First-principles data

compound, case, method, Si-B WBO (bond to leaving group), intrinsic atomic orbital partial charge on the central silicon atom [e], IAO atomic charge on the departing B atom [e], Wiberg index for the partially formed Si-F bond
second transition state in the aqueous cleavage of the Si-B bond of SiH2(OH)-BH3⁻ (a cluster model of boron-doped silicon) by HF with H3O⁺, "3 further explicit waters, etchant at 1 mol/L, its parts already together, direct path with no adduct; at this point: Si-F forms, Si-B breaks and 2 H transfers", ωB97M-V/SMD//B3LYP-D4, 0.25, 1.26, -0.34, 0.17